Simulation summary

GGA-PBEsol predicts that perovskite BaTiO3 with 1 Ca for Ba and 1 Hf for Ti in 8 formula units (one quasi-random cell, stress-free, space group R3m, pseudocubic axes a ≤ b ≤ c) (remark: not checked against measurements) has a unit cell parameter a of 4.001 angstrom, a lattice parameter b of 4.001 angstrom, a length of lattice vector c of 4.001 angstrom, a unit-cell volume per formula unit (V/Z) of 64.03 Å3, a mean interoctahedral B–X–B bond angle of 172.4 ° and a largest cell-angle deviation Δθ_max from 90° of 0.2 °.
PW6B95-D3(BJ)//ωB97X-D3(BJ) predicts that the gas-phase ligand exchange SiH2(CH3)2 + SiH4 → SiH3CH3 + SiH3CH3 (remark: not checked against measurements) has a ΔH‡(298 K) relative to separated reactants on the singlet surface of 276.5 kJ mol⁻¹.
r2SCAN ΔSCF on HSE06 geometries predicts that an added F atom (bonded to 1 Si at 1.61 Å; 0.3 Å into the amorphous SiO2 from the interface) at a Si dangling bond (backed by two Si and one Ge) with added F (charge 0; 0.3 Å into the Si0.75Ge0.25 from the interface) in a stack of SiO2 on Si0.75Ge0.25(110) strained to Si (remark: atoms' shifts narrowly missed their lab check; one small model of the interface) has a F 1s BE referenced to the Si0.75Ge0.25 VBM (calibrated to a single experimental peak) of 685.20 eV.
GGA-PBEsol gives Ga migration by the vacancy mechanism in W in Im-3m (path: the lowest for long-range travel, on W's site, paired with a vacancy of W) (remark: this method missed its lab check) a lowest principal value of the elastic dipole difference, saddle point minus orientation-averaged ground state (positive = expansive) of -5.4 eV, a middle principal value of the elastic dipole difference between the transition state and the orientational average of the ground state, positive for expansion of 2.8 eV and a largest eigenvalue of ΔP_ij = P_ij(saddle) − ⟨P_ij(ground state)⟩ averaged over orientations (positive for lattice expansion) of 3.3 eV.
r2SCAN+rVV10 on r2SCAN geometries predicts that an extra W atom in organosilicate glass (SiCOH) with one methyl group to three Si (charge +2, Fermi level at mid-gap, mean over cells' lowest sites) (remark: not checked against measurements; the glass is a bond-switching model) has a solution energy referenced to bulk W of 7.11 eV and a solution energy relative to a free W atom of -1.24 eV.
transition-state theory on PBEsol gives Ni/Zn(0001) (single adatom) (remark: the same calculation in r2SCAN+rVV10 missed its lab check on barriers; the adatom is partly embedded, or the surface buckles under it; the prefactor is assumed, and may be tenfold off; only a scale, as the barrier is under 3 kT) a per-path rate constant for hopping in the lowest-barrier direction at 25 °C of 4.4e+12 s⁻¹, a per-path rate constant for hopping in the lowest-barrier direction at 100 °C of 5.9e+12 s⁻¹, a per-path rate constant for hopping in the lowest-barrier direction at 250 °C of 8.9e+12 s⁻¹ and a per-path rate constant for hopping in the lowest-barrier direction at 400 °C of 1.2e+13 s⁻¹.
rev-vdW-DF2 gives CH3C(CH3)NCCH3 on the (101) face of Al/Cu-terminated θ-CuAl2 a nearest surface Al distance from adsorbate C of 1.99 angstrom, a nearest surface Cu distance from adsorbate C of 2.08 angstrom, a nearest surface Al distance from adsorbate N of 2.01 angstrom, a longest C–C bond in the adsorbed species of 1.52 angstrom and a longest C-N bond length in the adsorbate of 1.45 angstrom.
binary-encounter-Bethe (BEB) theory on G0W0 levels//ωB97X-D3(BJ) gives gaseous Co(EtCp)H (name: (ethylcyclopentadienyl)hydridocobalt) (remark: not checked against measurements) a total ionization cross section at an incident electron energy of 10 eV of 0.426 Å², a total ionization cross section at an incident electron energy of 12 eV of 1.31 Å², a total ionization cross section at an incident electron energy of 15 eV of 3.41 Å², a total ionization cross section at an incident electron energy of 20 eV of 7.65 Å², a total ionization cross section at an incident electron energy of 30 eV of 14.0 Å² and a total ionization cross section at an incident electron energy of 50 eV of 19.5 Å².
rev-vdW-DF2//r2SCAN+rVV10 gives the etch step *TaF + *F → TaF2(g) (the Ta is an adatom, and takes F from the terrace) on Ta(110) with 0.8 F/nm² on the terrace (1.23 nm² cell) (remark: not checked against measurements; its electronic state is in doubt) a reaction energy to the adsorbed products, before desorption of -0.46 eV.
LC-ωPBE + transition-state theory with a kT/h prefactor predicts that a silicon dangling bond backed by two Si and one Ge near the interface of HfO2/SiO2 on Si0.75Ge0.25(001) biaxially strained to Si (0.4 Å into the Si0.75Ge0.25 from interface 1, the upper (001) face of Si0.75Ge0.25 against SiO2, total charge 0, reaction: Si• + HCl → Si-Cl + H) (remark: one path at one site in one model; the released atom ends up bonded, not free; an end point may not be fully relaxed; not checked against measurements) has a base-10 logarithm of the zero-point-corrected forward rate in s⁻¹ at 125 °C of -6.8 and a base-10 logarithm of the zero-point-corrected forward rate in s⁻¹ at 400 °C of 1.5.
r²SCAN predicts that an intact N2 molecule in the interstitial space of amorphous In–Ga–Zn oxide (In/Ga/Zn = 10/1/1) (mean over sites beside voids) (remark: a learned potential made the glass; not checked against measurements; a lower hop is often missed; one hop doesn't show how mobile it is) has a minimum activation energy for a single N2 diffusion jump in the 0 charge state of 1.37 eV.
rev-vdW-DF2//r2SCAN+rVV10 gives the ligand transfer O* + BF3 → O-BF2* + F*, which hands F to a top Hf atom (originally bonded to 5 O) on bare amorphous HfO2 (1.19 nm² cell) (remark: not checked against measurements; one patch of a glass that a learned potential made) a reaction energy from the separated reactants to the product of -2.43 eV and a reaction energy ΔE = E(product) − E(separated reactants), most favorable site found of -3.04 eV.